Simulation summary

Zr4SnSe5Te5 (P3m1), neutral Se vacancy (site 1 of 5), 45-atom cell / DFT (LDA) / DOS within ~0.4 eV of EF 0.366 states/eV per atom
Ba2Ag3ZnAl4 (#115) / r2SCAN+SOC / DOS within ~0.4 eV of EF 0.583 states/eV per atom
Hf8CN4 (#166), S dopant on a N site (site 2 of 2), on 1 of 8 sublattice sites / DFT-PBEsol / DOS within ~0.4 eV of EF 0.444 states/eV per atom
NpAsSe (#129), neutral As vacancy defect, 24-atom simulation cell / DFT (LDA) / DOS within ~0.4 eV of EF 2.104 states/eV per atom / degree of spin polarisation around EF 90.58 % / max. atomic spin moment ms 3.381 μ_B
Pb2CdS2Se (#139), Bi dopant on a Pb site, on 1 of 10 sublattice sites / DFT-r2SCAN / DOS within ~0.4 eV of EF 0.170 states/eV per atom
LaY3Au2 (#123) / DFT (LDA) / DOS within ~0.4 eV of EF 1.034 states/eV per atom
CaCu2O3 (#59), Bi dopant on a Ca site, on 1 of 8 sublattice sites / DFT-r2SCAN / DOS within ~0.4 eV of EF 0.281 states/eV per atom
Ni2CuS6 (C2/m) / r2SCAN+rVV10 / DOS within ~0.4 eV of EF 0.538 states/eV per atom
Sr2Ag3Zn (#69) / DFT-PBEsol / DOS within ~0.4 eV of EF 0.509 states/eV per atom
Ge5Si2C (Pm), As substituting for Ge (site 3 of 5), 1 in 20 / DFT-HSE06 (remark: doubtful: a missing or small moment may come from starting with too little spin, or none) / DOS within ~0.4 eV of EF 0.122 states/eV per atom
Al2In2SbTe3 (#44) / v2-sregTM / DOS within ~0.4 eV of EF 0.352 states/eV per atom
Ta2W2MoN5 (#187), Hf dopant on a Ta site, on 1 of 8 sublattice sites / DFT-r2SCAN (remark: doubtful: the cells may differ in a second way, such as a distortion that only some of them made, so their differences needn't come from the stated change) / DOS within ~0.4 eV of EF 0.281 states/eV per atom
PtAuGa2 (#164), Ag dopant on an Au site, on 1 of 9 sublattice sites / DFT-PBEsol / DOS within ~0.4 eV of EF 0.358 states/eV per atom
TaMoSi (#62) / DFT (LDA) / DOS within ~0.4 eV of EF 0.670 states/eV per atom
Y4C5 (#55), B dopant on a C site (site 1 of 3), on 1 of 20 sublattice sites / DFT-r2SCAN (remark: doubtful: the cells may differ in a second way, such as a distortion that only some of them made, so their differences needn't come from the stated change) / DOS within ~0.4 eV of EF 0.332 states/eV per atom
Y4ZnGa3 (#25) / DFT-PBEsol / DOS within ~0.4 eV of EF 0.985 states/eV per atom